Computed values

transition-state theory on HSE06-D3(BJ)//r²SCAN+rVV10 predicts that the reaction NH2* + MeSH → SMe* + NH3 (MeSH = methanethiol) on amorphous Si3N4 surface with 4.3 NH2 nm⁻² and 4.3 NH nm⁻² (cell footprint 1.16 nm², gas pressure set to 10 Pa) (remark: r2SCAN+rVV10 missed its lab check on sticking probabilities; its edge-sharing tetrahedra may be unusually reactive; one patch of a glass that a learned potential made; the slab has a lower form) has an Arrhenius activation energy at 250 °C, relative to the adsorbed state of 1.16 eV, a common logarithm of the forward reaction rate coefficient (per second, from the adsorbed state) at 250 °C of 0.6, a log10 k_r (reverse reaction, k_r in s⁻¹) at 250 °C of 0.1 and a lg of the reactive collision probability at the surface at 250 °C of -9.6.

transition-state theory on optB88-vdW//r²SCAN+rVV10 predicts that the reaction O-H* + Ru(dmpd)2 → O-Ru(dmpd)* + Hdmpd (Ru(dmpd)2 = bis(2,4-dimethylpentadienyl)ruthenium) at a full inhibitor layer of (dimethylamino)trimethylsilane (bound by SiMe3(NMe2) + H* → SiC3H9* + C2H7N; 2.8 per nm²), less one molecule per cell, on a-SiO2 slab with 4.1 surface OH per nm² (cell footprint 1.45 nm², gas pressure set to 10 Pa) (remark: not checked against measurements; one patch of a glass that a learned potential made; the slab has a lower form; with estimated vibrations) has an Arrhenius activation energy at 250 °C, relative to the adsorbed state of 1.25 eV, a common logarithm of the forward reaction rate coefficient (per second, from the adsorbed state) at 250 °C of 1.9, a log10 k_r (reverse reaction, k_r in s⁻¹) at 250 °C of 9.3, a log10(k_des/s⁻¹) of the gaseous product at 250 °C of 12.5 and a lg of the reactive collision probability at the surface at 250 °C of -8.4.

transition-state theory on rev-vdW-DF2//r²SCAN+rVV10 predicts that the reaction MoCl5 → MoCl4* + Cl* at a full inhibitor layer of methanethiol (bound by MeSH → CH3S* + ½ H2; 6.2 per nm²), less one molecule per cell, on clean (100) surface of TiN (cell footprint 1.78 nm², gas pressure set to 10 Pa) (remark: not checked against measurements; from a constrained structure, not a true saddle; its electronic state is in doubt; the adsorbed precursor is ionized, so this holds only at about one per cell; the rate leaves out the wait in a deeper state, so may be far too fast; the top may be a constrained point on the way into the layer; with estimated vibrations) has an Arrhenius activation energy at 400 °C, relative to the adsorbed state of 0.21 eV, a common logarithm of the forward reaction rate coefficient (per second, from the adsorbed state) at 400 °C of 10.6 and a log₁₀ of the forward reaction rate per surface site (s⁻¹) at 400 °C, back reaction ignored of 4.1.

transition-state theory on HSE06-D3(BJ)//r²SCAN+rVV10 gives the reaction [C2H3O2]* + WCl5 → Cl* + [C2H3O2]WCl4* at a full inhibitor layer of acetic acid (bound by AcOH + OH* → C2H3O2* + H2O; 5.4 per nm²) on a-Al2O3 slab with 7.2 surface OH per nm² (cell footprint 1.11 nm², gas pressure set to 10 Pa) (remark: not checked against measurements; from a constrained structure, not a true saddle; one patch of a glass that a learned potential made; the reference layer relaxed to a lower form; the slab has a lower form; with estimated vibrations) an Arrhenius activation energy at 400 °C, relative to the adsorbed state of 2.42 eV, a common logarithm of the forward reaction rate coefficient (per second, from the adsorbed state) at 400 °C of -4.9 and a log₁₀ of the forward reaction rate per surface site (s⁻¹) at 400 °C, back reaction ignored of -9.6.

transition-state theory on optB88-vdW//r²SCAN+rVV10 gives the reaction MoCp2H2 → MoH(C5H5)2* + H* (MoCp2H2 = bis(cyclopentadienyl)dihydridomolybdenum) at a full inhibitor layer of (dimethylamino)trimethylsilane (bound by SiMe3(NMe2) → SiC5H14N* + ½ H2; 2.0 per nm²) on bare W(110) (1.48 nm² cell, gas at 10 Pa) (remark: not checked against measurements; from a constrained structure, not a true saddle; the inhibitors move aside, over an unknown barrier; the top may be a constrained point on the way into the layer; with estimated vibrations) an Arrhenius activation energy at 250 °C, relative to the adsorbed state of 1.05 eV, a common logarithm of the forward reaction rate coefficient (per second, from the adsorbed state) at 250 °C of 1.9, a log10 k_r (reverse reaction, k_r in s⁻¹) at 250 °C of 2.5 and a lg of the reactive collision probability at the surface at 250 °C of -8.6.

transition-state theory on r²SCAN+rVV10 gives the reaction Hf(NMe2)4 → HfC8H24N4(H)* (in which the surface's O-H bond parts, with what it took from the surface in brackets; Hf(NMe2)4 = tetrakis(dimethylamido)hafnium) at a full inhibitor layer of chlorotrimethylsilane (bound by SiMe3Cl + H* → SiC3H9* + HCl; 2.5 per nm²) on a-HfO2 slab with 6.7 surface OH per nm² (cell footprint 1.19 nm², gas pressure set to 10 Pa) (remark: not checked against measurements; one patch of a glass that a learned potential made; with estimated vibrations) an Arrhenius activation energy at 250 °C, relative to the adsorbed state of 0.37 eV, a log10 of the frequency factor for reaction of the adsorbed molecule in s⁻¹ at 250 °C of 10.9, a common logarithm of the forward reaction rate coefficient (per second, from the adsorbed state) at 250 °C of 7.3 and a log₁₀ of the forward reaction rate per surface site (s⁻¹) at 250 °C, back reaction ignored of -2.3.

transition-state theory on r²SCAN+rVV10 predicts that the reaction O-H* + MoO2Cl2 → O-MoO2Cl* + HCl at a full inhibitor layer of (dimethylamino)trimethylsilane (bound by SiMe3(NMe2) + H* → SiC3H9* + C2H7N; 2.7 per nm²) on model native oxide of W: a-WO3, 4.1 OH nm⁻² (cell footprint 1.46 nm², gas pressure set to 10 Pa) (remark: not checked against measurements; from a constrained structure, not a true saddle; one patch of a glass that a learned potential made; the products lie above the transition state; with estimated vibrations) has an Arrhenius activation energy at 400 °C, relative to the adsorbed state of 1.22 eV, a log10 of the frequency factor for reaction of the adsorbed molecule in s⁻¹ at 400 °C of 11.8, a common logarithm of the forward reaction rate coefficient (per second, from the adsorbed state) at 400 °C of 2.6 and a lg of the reactive collision probability at the surface at 400 °C of -12.5.

transition-state theory on rev-vdW-DF2//r²SCAN+rVV10 predicts that the reaction CH3S* + H2 → MeSH + H* at a full inhibitor layer of methanethiol (bound by MeSH → CH3S* + ½ H2; 6.1 per nm²) on bare Cu(111) (1.48 nm² cell, gas at 10 Pa) (remark: r2SCAN+rVV10 missed its lab check on layers' densities and losses; a higher saddle may lie on the way) has an Arrhenius activation energy at 250 °C, relative to the adsorbed state of 0.91 eV, a common logarithm of the forward reaction rate coefficient (per second, from the adsorbed state) at 250 °C of 1.6, a log10 k_r (reverse reaction, k_r in s⁻¹) at 250 °C of 9.3 and a lg of the reactive collision probability at the surface at 250 °C of -11.5.

transition-state theory on r²SCAN+rVV10 gives the reaction RuCp2 → C10H9Ru* + H* (by C-H scission, on the surface's metal atoms; RuCp2 = bis(cyclopentadienyl)ruthenium) on O-precovered Ru(0001) (θ = 0.25 ML, hcp hollows, 2×2 structure) (cell footprint 1.01 nm², gas pressure set to 10 Pa) (remark: this method missed its lab check on sticking probabilities) an Arrhenius activation energy at 250 °C, relative to the adsorbed state of 0.22 eV, a log10 of the frequency factor for reaction of the adsorbed molecule in s⁻¹ at 250 °C of 13.0, a common logarithm of the forward reaction rate coefficient (per second, from the adsorbed state) at 250 °C of 10.9, a log10 k_r (reverse reaction, k_r in s⁻¹) at 250 °C of 10.2 and a lg of the reactive collision probability at the surface at 250 °C of 0.0.